First-principles data

[dielectric-dependent PBE0] amorphous Y0.9Ga0.1O1.5 on Si (remark: a learned potential made the glass; this method failed its lab check): theoretical energy gap of the insulator = 5.676 eV
[dielectric-dependent PBE0] Al0.7Hf0.3ON0.43/4H-SiC insulator-semiconductor interface (remark: a learned potential made the glass): theoretical energy gap of the insulator = 5.062 eV
[dielectric-dependent PBE0] amorphous HfTiO4 on GaN (remark: a learned potential made the glass): theoretical energy gap of the insulator = 5.129 eV
[dielectric-dependent PBE0] amorphous Ge0.5Ti0.5O1.45N0.36 on Si (remark: a learned potential made the glass; this method failed its lab check): theoretical energy gap of the insulator = 4.711 eV
[dielectric-dependent PBE0] Al2Si2O7/4H-SiC insulator-semiconductor interface (remark: a learned potential made the glass): theoretical energy gap of the insulator = 8.555 eV
[dielectric-dependent PBE0] Tm0.9Ta0.1O1.6/GaN insulator-semiconductor interface (remark: a learned potential made the glass; 4f levels left out): theoretical energy gap of the insulator = 5.802 eV
[dielectric-dependent PBE0] Ba0.8La0.2O1.1/4H-SiC insulator-semiconductor interface (remark: a learned potential made the glass): theoretical energy gap of the insulator = 4.204 eV
[dielectric-dependent PBE0] Al0.8Zr0.2O1.6/4H-SiC insulator-semiconductor interface (remark: a learned potential made the glass): theoretical energy gap of the insulator = 6.920 eV
[dielectric-dependent PBE0] MgO/InP insulator-semiconductor interface (remark: a learned potential made the glass; this method failed its lab check): theoretical energy gap of the insulator = 5.660 eV
[dielectric-dependent PBE0] Si0.4Ge0.6O2/GaN insulator-semiconductor interface (remark: a learned potential made the glass): theoretical energy gap of the insulator = 7.802 eV
[dielectric-dependent PBE0] amorphous Al0.6P0.4O1.16N0.5 on GaN (remark: a learned potential made the glass): theoretical energy gap of the insulator = 6.744 eV
[dielectric-dependent PBE0] amorphous Ge0.8Mg0.2O1.8 on 4H-SiC (remark: a learned potential made the glass): theoretical energy gap of the insulator = 6.086 eV